Computed values

* C₆H₈Cl₂CuN₂ (201̄) (C2/m, #12), outermost layer Cl, subsurface 2 H: r2SCAN+rVV10 calculated gap at face 1.07 eV
* Y2Ge2O7 (P43212), (001) surface, ending in half a plane of Y2Ge2O2 over O: r2SCAN calculated gap at face 4.19 eV